| compound | symmetry | case | measured | method | result |
|---|---|---|---|---|---|
| rock salt potassium fluoride | - | - | band gap 11.0 eV (rock-salt, approximate) | DFT (PBE) | computed energy gap 5.98 eV |
| α-magnesium hydride | P42/mnm | +4.5% shear strain between [001] and [100] | - | WC | elastic strain energy 2.320 meV atom⁻¹; tangential stress 1.646 GPa |